Q: What does HSE06 hybrid DFT give for trigonal Ge₂As₂Te₅ (P-3m1)?
A: The computed largest spacing between adjacent energy levels near the Fermi level is 0.512 eV and the computed gap between the highest occupied and lowest unoccupied levels is 0.512 eV.

Task: estimate the HSE06 hybrid DFT result for a (110) slab of orthorhombic In₂TeS (Pmn2₁) (6.3 Å thick film).
Answer: electron affinity χ 3.5 eV

Task: estimate the r2SCAN meta-GGA result for the (010) surface of Pb4SnS3Se2 (Cm) (6.3 Å film).
Answer: γ_surf 0.4 J m⁻²

Task: estimate the SevenNet-l3i5 (machine-learned potential) result for monoclinic W₂Mo₉ (C2/m).
Answer: E_f 0.0 eV/atom